r2SCAN meta-GGA run on Ba1 Ca2 O3 (P-3m1) finished: density = 4.58 g/cm³, energy relative to the most stable decomposition products = 88 meV atom⁻¹, cohesive energy per atom = 5.43 eV per atom
HSE06 hybrid DFT run on CsPbSb (P3m1) finished: calculated band gap E_g = 0.72 eV
r2SCAN+U run on columbite-type MgV2O6 (Pbcn) finished: density = 4.07 g/cm³, energy relative to the most stable decomposition products = 18 meV atom⁻¹
HSE06 hybrid DFT run on CdZnO2 (P3m1) finished: total magnetic moment per atom = 0.00 μ_B/atom
r2SCAN+rVV10 run on Ag2ZnSnS4 (I-42m), (103) surface finished: surface energy per unit area = 0.61 J/m²
r2SCAN meta-GGA run on SrCaZr2O6 (Pmc21) finished: density = 5.03 g/cm³, energy relative to the most stable decomposition products = 9 meV atom⁻¹, cohesive energy per atom = 6.81 eV per atom
r2SCAN meta-GGA run on LaPb3O (P4/nmm) finished: rigidity modulus = 21 GPa, elastic modulus = 54 GPa
HSE06 hybrid DFT run on zinc-blende MgSe finished: formation energy from the elements = -1.41 eV per atom [experiment: MgSe (NaCl type (B1), Fm-3m): formation enthalpy -272 kJ/mol (298 K)]
r2SCAN meta-GGA run on Al2 C3 Ti5 (R-3m) finished: formation energy from the elements = -0.85 eV per atom
r2SCAN meta-GGA run on Al5 B16 Ti2 V1 (P6/mmm) finished: ω_log = 47.0 meV, clean-limit London penetration depth (r2SCAN) = 49 nm, coherence length ξ of the defect-free superconductor calculated with the r2SCAN functional = 3353 nm, λ_ep⟨(ħω)²⟩ with the r²SCAN functional = 1155 meV²
r2SCAN+rVV10 run on RuAs4 (C2/m) finished: volume = 19.4 Å^3/atom
anisotropic Eliashberg theory in r2SCAN run on Mo5Si2As (Fmmm), spin-orbit: if heavy finished: T_c (anisotropic Eliashberg, r2SCAN, any SOC correction included) = 14.4 K